Simulation summary

HISS run on MgRh2Si [Fm-3m], neutral missing magnesium atom, 32 atoms per supercell finished: density of states within about 0.4 eV of the Fermi level = 0.135 states/eV per atom
GGA-PBEsol run on Ir4Ga3Al [P4/mmm], neutral Al-on-Ga antisite (site 2 of 2), 32-atom cell finished: density of states within about 0.4 eV of the Fermi level = 0.308 states/eV per atom
r2SCAN+rVV10 run on BaPtCu [P-6m2], gallium incorporated on the platinum sublattice, 1/8 substitution finished: density of states within about 0.4 eV of the Fermi level = 0.428 states/eV per atom
BEEF-vdW run on Fe6AlGe [P4/mmm] finished: density of states within about 0.4 eV of the Fermi level = 0.636 states/eV per atom, spin polarisation near the Fermi level = -51.03 %, largest spin moment on one atom = 2.340 μB
GGA-PBEsol run on Ti2V2GeSi [P4mm], Ta substituting for V, 1 in 8 finished: density of states within about 0.4 eV of the Fermi level = 0.584 states/eV per atom
GGA-PBEsol run on HgPb3Te4 [Pm-3m] (remark: doubtful) finished: density of states within about 0.4 eV of the Fermi level = 0.407 states/eV per atom
optB86b-vdW run on Y2Ni4ZnAs3 [P-4m2] finished: density of states within about 0.4 eV of the Fermi level = 0.559 states/eV per atom
r²SCAN run on LaCoGeN [P4/nmm], neutral oxygen in an interstitial position, 32 atoms per supercell finished: density of states within about 0.4 eV of the Fermi level = 0.375 states/eV per atom